First-principles data

r2SCAN+rVV10 predicts that the reaction Si-O + HCl → Si-Cl + H-O of one molecule with one Si-O bond in amorphous SiO2 of low density (at one 1.63 Å bond picked as typical, with the attacked Si bonded to 4 O, and the leaving O to 2 Si at an angle of 127° to the bond) (remark: not checked against measurements; the glass is a bond-switching model) has a pre-reactive complex energy relative to the separated reactants (free molecule and empty glass) of -0.41 eV.